* clean (110) surface of tungsten, reaction TaCl5 → TaCl4* + Cl* at a full inhibitor layer of (dimethylamino)trimethylsilane (bound by SiMe3(NMe2) → SiC5H14N* + ½ H2; 2.0 per nm²), less one molecule per cell,, 1.48 nm² cell, gas at 10 Pa: transition-state theory on r2SCAN+rVV10 (remark: not checked against measurements; the product can fall back, so it assumes a further step that takes 1 s; with estimated vibrations) log10 of the net rate per site in s⁻¹, ignoring competing reactions (250 °C) 3.1, log10 of the net rate per site in s⁻¹, ignoring competing reactions (400 °C) 2.4, log10 of the net rate per site in s⁻¹, ignoring competing reactions (550 °C) 2.0
* amorphous Ta2O5 with 4.7 OH per nm², reaction BuSH → SBu* + H* (by S-H scission; BuSH = butanethiol), 1.27 nm² cell, gas at 10 Pa: transition-state theory on optB88-vdW//r2SCAN+rVV10 (remark: r2SCAN+rVV10 missed its lab check on sticking probabilities; one patch of a glass that a learned potential made; the product can fall back, so it assumes a further step that takes 1 s; the slab has a lower form; with estimated vibrations) log10 of the net rate per site in s⁻¹, ignoring competing reactions (150 °C) -7.2, log10 of the net rate per site in s⁻¹, ignoring competing reactions (250 °C) -7.4, log10 of the net rate per site in s⁻¹, ignoring competing reactions (350 °C) -8.6, log10 of the net rate per site in s⁻¹, ignoring competing reactions (450 °C) -9.5
* clean (0001) surface of ruthenium, reaction [I]* + Hf(NMe2)4 → NMe2* + [I]Hf(NMe2)3 (Hf(NMe2)4 = tetrakis(dimethylamido)hafnium) at a full inhibitor layer of iodoethane (bound by EtI → C2H4* + I* + ½ H2; 2.5 per nm²), 1.57 nm² cell, gas at 10 Pa: transition-state theory on r2SCAN+rVV10 (remark: not checked against measurements; from a constrained structure, not a true saddle; the products lie above the transition state; with estimated vibrations) log10 of the net rate per site in s⁻¹, ignoring competing reactions (150 °C) -17.1, log10 of the net rate per site in s⁻¹, ignoring competing reactions (250 °C) -13.9, log10 of the net rate per site in s⁻¹, ignoring competing reactions (350 °C) -12.6
* amorphous Al2O3 film surface with an areal OH density of 7.2/nm², reaction O-[C3H9Si]* + Hf(NMe2)4 → O-Hf(NMe2)3* + [C3H9Si]NMe2 (Hf(NMe2)4 = tetrakis(dimethylamido)hafnium) at a full inhibitor layer of (dimethylamino)trimethylsilane (bound by SiMe3(NMe2) + H* → SiC3H9* + C2H7N; 2.7 per nm²), 1.11 nm² cell, gas at 10 Pa: transition-state theory on r2SCAN+rVV10 (remark: not checked against measurements; from a constrained structure, not a true saddle; one patch of a glass that a learned potential made; the slab has a lower form; the true top may be higher; with estimated vibrations) log10 of the net rate per site in s⁻¹, ignoring competing reactions (150 °C) -23.9, log10 of the net rate per site in s⁻¹, ignoring competing reactions (250 °C) -20.4, log10 of the net rate per site in s⁻¹, ignoring competing reactions (350 °C) -17.9
* amorphous HfO2 with 6.7 OH per nm², reaction O-H* + Hf(OtBu)4 → O-Hf(OtBu)3* + tBuOH (Hf(OtBu)4 = tetrakis(tert-butoxo)hafnium) at a full inhibitor layer of ethanol (bound by EtOH + OH* → C2H5O* + H2O; 5.9 per nm²), 1.19 nm² cell, gas at 10 Pa: transition-state theory on ωB97M-V//r2SCAN+rVV10 (remark: not checked against measurements; a lower path may exist; crowded by its periodic images; from a constrained structure, not a true saddle; one patch of a glass that a learned potential made; the final products' energy is unknown; with estimated vibrations) log10 of the net rate per site in s⁻¹, ignoring competing reactions (150 °C) -57.2, log10 of the net rate per site in s⁻¹, ignoring competing reactions (250 °C) -47.9, log10 of the net rate per site in s⁻¹, ignoring competing reactions (350 °C) -41.5
* amorphous Si3N4 with 4.3 NH2 and 4.3 NH per nm², reaction [C6H5S]* + HfCp(NMe2)3 → NMe2* + [C6H5S]Hf(C5H5)(NMe2)2 (HfCp(NMe2)3 = (cyclopentadienyl)tris(dimethylamido)hafnium) at a full inhibitor layer of benzenethiol (bound by PhSH + NH2* → C6H5S* + NH3; 3.4 per nm²), less one molecule per cell,, 1.16 nm² cell, gas at 10 Pa: transition-state theory on r2SCAN+rVV10 (remark: not checked against measurements; from a constrained structure, not a true saddle; its edge-sharing tetrahedra may be unusually reactive; one patch of a glass that a learned potential made; the final products' energy is unknown; the slab has a lower form; with estimated vibrations) log10 of the net rate per site in s⁻¹, ignoring competing reactions (150 °C) -45.2, log10 of the net rate per site in s⁻¹, ignoring competing reactions (250 °C) -37.6, log10 of the net rate per site in s⁻¹, ignoring competing reactions (350 °C) -32.4
* bare TiN(100), reaction RuO4 → RuO4* (between the inhibitors) at a full inhibitor layer of benzotriazole (bound by benzotriazole → C6H4N3* + ½ H2; 5.0 per nm²), 1.78 nm² cell, gas at 10 Pa: transition-state theory on rev-vdW-DF2//r2SCAN+rVV10 (remark: not checked against measurements; from a constrained structure, not a true saddle; the adsorbed precursor is ionized, so this holds only at about one per cell; the top may be a constrained point on the way into the layer; with estimated vibrations) log10 of the net rate per site in s⁻¹, ignoring competing reactions (150 °C) -30.3, log10 of the net rate per site in s⁻¹, ignoring competing reactions (250 °C) -24.4, log10 of the net rate per site in s⁻¹, ignoring competing reactions (350 °C) -20.3
* amorphous SiO2 film surface with an areal OH density of 4.1/nm², reaction O-H* + RuO4 → O-RuO3(OH)* at a full inhibitor layer of butanoic acid (bound by nPrCOOH + OH* → C4H7O2* + H2O; 3.4 per nm²), 1.45 nm² cell, gas at 10 Pa: transition-state theory on rev-vdW-DF2//r2SCAN+rVV10 (remark: not checked against measurements; an unconfirmed saddle; one patch of a glass that a learned potential made; the product can fall back, so it assumes a further step that takes 1 s; the slab has a lower form; with estimated vibrations) log10 of the net rate per site in s⁻¹, ignoring competing reactions (150 °C) -31.2, log10 of the net rate per site in s⁻¹, ignoring competing reactions (250 °C) -27.6, log10 of the net rate per site in s⁻¹, ignoring competing reactions (350 °C) -25.1
* clean (111) surface of copper, reaction HfCp(NMe2)3 → Hf(C5H5)(NMe2)2* + NMe2* (HfCp(NMe2)3 = (cyclopentadienyl)tris(dimethylamido)hafnium) at a full inhibitor layer of 1,3-dimethylimidazol-2-ylidene (bound by IMe → C5H7N2* + ½ H2; 3.4 per nm²), less one molecule per cell,, 1.48 nm² cell, gas at 10 Pa: transition-state theory on r2SCAN+rVV10 (remark: not checked against measurements; the inhibitors move aside, over an unknown barrier; the product can fall back, so it assumes a further step that takes 1 s; with estimated vibrations) log10 of the net rate per site in s⁻¹, ignoring competing reactions (150 °C) -33.8, log10 of the net rate per site in s⁻¹, ignoring competing reactions (250 °C) -30.6, log10 of the net rate per site in s⁻¹, ignoring competing reactions (350 °C) -28.4
* amorphous TiO2 with 4.1 OH per nm², reaction C5H7O2* + H2 → Hacac + H* at a full inhibitor layer of acetylacetone (enol) (bound by Hacac + OH* → C5H7O2* + H2O; 2.0 per nm²), 1.46 nm² cell, gas at 10 Pa: transition-state theory on rev-vdW-DF2//r2SCAN+rVV10 (remark: r2SCAN+rVV10 missed its lab check on layers' densities and losses; one patch of a glass that a learned potential made; the loss may only thin the layer) log10 of the net rate per site in s⁻¹, ignoring competing reactions (150 °C) -17.0, log10 of the net rate per site in s⁻¹, ignoring competing reactions (250 °C) -12.3, log10 of the net rate per site in s⁻¹, ignoring competing reactions (350 °C) -9.6, log10 of the net rate per site in s⁻¹, ignoring competing reactions (450 °C) -7.7
* clean (110) surface of molybdenum, reaction MoO2Cl2 → MoO2Cl* + Cl* at a full inhibitor layer of hexafluoroacetylacetone (enol) (bound by Hhfac → C5HO2F6* + ½ H2; 2.6 per nm²), 1.54 nm² cell, gas at 10 Pa: transition-state theory on rev-vdW-DF2//r2SCAN+rVV10 (remark: not checked against measurements; from a constrained structure, not a true saddle; other bonds change too; the top may be a constrained point on the way into the layer; with estimated vibrations) log10 of the net rate per site in s⁻¹, ignoring competing reactions (250 °C) -20.4, log10 of the net rate per site in s⁻¹, ignoring competing reactions (400 °C) -16.0, log10 of the net rate per site in s⁻¹, ignoring competing reactions (550 °C) -13.2
* Cu2O(100) with 5.6 bridging OH per nm² (a model of copper's native oxide), reaction O-H* + Ru(acac)2(CO)2 → O-Ru(acac)(CO)2* + Hacac (Ru(acac)2(CO)2 = bis(acetylacetonato)dicarbonylruthenium), 1.43 nm² cell, gas at 10 Pa: transition-state theory on r2SCAN+rVV10 (remark: this method missed its lab check on sticking probabilities; a higher saddle may lie on the way; an unconfirmed saddle; from a constrained structure, not a true saddle) log10 of the net rate per site in s⁻¹, ignoring competing reactions (150 °C) -5.2, log10 of the net rate per site in s⁻¹, ignoring competing reactions (250 °C) -5.0, log10 of the net rate per site in s⁻¹, ignoring competing reactions (350 °C) -4.8, log10 of the net rate per site in s⁻¹, ignoring competing reactions (450 °C) -4.6